{"formula": "Mn2Fe2Pt2CoNi", "sg": "Pm", "case": "1:1 superlattice", "xc": "LAK", "spin polarization around the Fermi energy [%]": -38.88, "highest spin moment of any atom [Bohr magnetons]": 3.602}
{"formula": "CoPtNi", "sg": "Imm2", "xc": "LDA", "spin polarization around the Fermi energy [%]": -52.62, "highest spin moment of any atom [Bohr magnetons]": 1.861}
{"formula": "CoPtCu", "sg": "Imm2", "xc": "LDA (VWN)", "spin polarization around the Fermi energy [%]": -62.19, "highest spin moment of any atom [Bohr magnetons]": 1.749}